Simulation summary

At the HSE06 level, SnGe7C2 (space group I-4m2) (remark: doubtful: it includes the strain energy of another functional's geometry) shows an E_f of 0.59 eV atom⁻¹. At the HSE06 level, BaS2O (space group Aea2) shows an E_f of -1.17 eV atom⁻¹. According to r2SCAN, intermetallic BaPdIn (space group P-62m) has an E_f of -0.64 eV atom⁻¹. According to PET-MAD-S 1.6+D3(BJ) (machine-learned potential), ZnGeS3 (space group R-3) has an E_f of -0.53 eV atom⁻¹. According to r2SCAN, the hafnium vanadium molybdenum silicide HfV2Mo3Si3 (space group Amm2) has an E_f of -0.46 eV atom⁻¹. At the r²SCAN+rVV10 level, Bi2Sb2Ga2Te9 (space group C2/m) (remark: doubtful: it includes the strain energy of another functional's geometry) shows an E_f of -0.18 eV atom⁻¹. According to rSCAN, Zn2SnGeAsSb3 (space group P1) (remark: doubtful: it includes the strain energy of another functional's geometry) has an E_f of -0.10 eV atom⁻¹. At the r²SCAN+SOC level, the calcium platinum aluminum silicide CaPt2AlSi (space group P4/nmm) (remark: doubtful: it includes the strain energy of another functional's geometry) shows an E_f of -1.07 eV atom⁻¹. According to r2SCAN, YAgSSe (space group P21) has an E_f of -1.51 eV atom⁻¹. At the r²SCAN+D3(BJ)-ATM+SOC level, the hafnium niobium tin sulfide Hf2NbSnS8 (space group P2/m) (remark: doubtful: it includes the strain energy of another functional's geometry) shows an E_f of -1.35 eV atom⁻¹. According to r2SCAN, intermetallic Fe2PtNi (space group I4/mmm) has an E_f of -0.24 eV atom⁻¹. At the PBEsol level, the cadmium mercury oxide CdHgO2 (space group R-3m) shows an E_f of -0.73 eV atom⁻¹. According to LDA, CuIn2PSe2 (space group I-4m2) (remark: doubtful: it includes the strain energy of another functional's geometry) has an E_f of -0.33 eV atom⁻¹. According to optB86b-vdW, a sheet of Hf2TiSe6 (space group P-31m) (1 layer) (remark: doubtful: it includes the strain energy of another functional's geometry) has an E_f of -1.18 eV atom⁻¹. According to PET-OMAD-S (machine-learned potential), Zn3Hg2Se2Te3 (space group Cm) has an E_f of -0.35 eV atom⁻¹. According to r²SCAN+rVV10, intermetallic Sr3Ni (space group P6322) has an E_f of 0.06 eV atom⁻¹. At the r2SCAN level, MgCd2Hg2O5 (space group C2/m) shows an E_f of -1.16 eV atom⁻¹. According to PET-OMat-S (machine-learned potential), intermetallic Pt5Cu3 (space group R-3m) has an E_f of -0.15 eV atom⁻¹. According to SOGGA, Au2C3Se3 (space group P-1) (remark: doubtful: it includes the strain energy of another functional's geometry) has an E_f of 0.28 eV atom⁻¹. At the SevenNet-l3i5 (machine-learned potential) level, Pb4SnSe2Te3 (space group C2/m) shows an E_f of -0.44 eV atom⁻¹. According to LDA, the nickel selenide NiSe (space group R-3m) has an E_f of -0.24 eV atom⁻¹. When NiSe (phase not stated) is measured, the formation enthalpy is -74.893 kJ/mol, or -0.38811 eV/atom. At the r2SCAN level, Cu2In2Te3S (space group C2) shows an E_f of -0.42 eV atom⁻¹. According to PBEsol, Mg3AgIn12 (space group P4/mmm) has an E_f of -0.04 eV atom⁻¹. According to SevenNet-0+D3(BJ) (machine-learned potential), K5H3F2 (space group C2/m) has an E_f of -1.26 eV atom⁻¹. At the WC level, ScGeO (space group P4/nmm) (remark: doubtful: it includes the strain energy of another functional's geometry) shows an E_f of -2.17 eV atom⁻¹. According to HSE06, intermetallic YU3Bi4 (space group Pm-3m) has an E_f of -0.85 eV atom⁻¹. At the r²SCAN+D3(BJ)-ATM level, the mercury niobium fluoride Hg2NbF6 (space group P-31m) shows an E_f of -2.55 eV atom⁻¹. According to vdW-DF-cx, Mg4Pd6SnPb (space group C2/m) (remark: doubtful: it includes the strain energy of another functional's geometry) has an E_f of -0.62 eV atom⁻¹. According to PBEsol, Ga2Al2BN5 (space group Imm2) has an E_f of -0.88 eV atom⁻¹. At the BLYP level, intermetallic TiIrGa5 (space group P4/mmm) shows an E_f of -0.27 eV atom⁻¹. According to PET-OMat-S (machine-learned potential), Nb2TaVGe4Sb4 (space group I4mm) has an E_f of -0.25 eV atom⁻¹. According to HSE06, the calcium ruthenium phosphide CaRuP (space group P4/nmm) (remark: doubtful: it includes the strain energy of another functional's geometry) has an E_f of -0.94 eV atom⁻¹.